First-principles data

Within r2SCAN+rVV10, the etch step (*Si)2(*SiH)SiH + Br(g) → (*Si)2(*SiH)Si• + HBr(g) (Br• taking H) on H-terminated Si(100)-(2×1) (one H per dimer atom) (1.18 nm² slab model) (remark: without the halogen atom's spin-orbit coupling) is found to have a zero-point correction to the reaction energy (from the separated reactants to the separated products) of -0.05 eV. Within r2SCAN+rVV10, the reaction Mg-O + HF → Mg-F + H-O of one molecule with one Mg-O bond in a-CaMgSi<sub>2</sub>O<sub>6</sub> (local geometry of one 1.9 Å bond selected for an energetically low transition state: target Mg linked to 4 O, outgoing O to 1 Si and 1 Mg at 141° relative to the reacting bond) (remark: a learned potential made the glass; other bonds change too; the molecule falls apart with no barrier; the attacked bond doesn't fully break) is found to have a zero-point correction to the reaction energy (from the free gas and the empty glass) of 0.11 eV. The reaction OH* + H* → O* + H2(g) (elimination from an adsorbed fragment; the group's H leaves with the other site's H, and its O atom bonds to that site) at two bonded surface atoms (Al-OH and N-H) on otherwise clean AlN(10-10) (1.23 nm² cell) was studied in r2SCAN+rVV10, where its zero-point correction to the reaction energy (to the separated products) equals -0.32 eV. The etch step (*N)2Si(OH)2 + H2O(g) → (*N)Si(OH)3 + *NH (H2O breaking the Si-N back bond; once the site has reacted with 1 H2O; the site also has a dative bond to *NH2) on β-Si3N4(0001) with 6.0 OH and 6.0 NH per nm² (1.50 nm² cell) was studied in r2SCAN+rVV10 (remark: includes the relief of any strain from the step before; other bonds change too; the surface is metastable, as it has a lower form), where its zero-point correction to the reaction energy (from the separated reactants to the product) equals 0.06 eV. Within r2SCAN+rVV10, the ligand transfer O* + Hacnac → O-H* + acnac* (acnac = 4-iminopent-2-en-2-olate), which hands acnac to a top Mg atom (originally bonded to 5 O) on bare MgO(100) (1.41 nm² cell) (remark: the ligand ends on another atom) is found to have a zero-point correction to the reaction energy (from the separated reactants to the product) of 0.00 eV.